Simulation summary

At the LAK on r2SCAN geometries level, an O atom (bonded to 2 Ga at 1.76 to 1.79 Å) in amorphous InGaZnO<sub>4</sub> with a low mass density of 5.24 g cm⁻³ (defect-free quenched configuration #3) (remark: such values missed their lab check; a learned potential made the glass) shows a ¹⁷O C_Q of -4.95 MHz.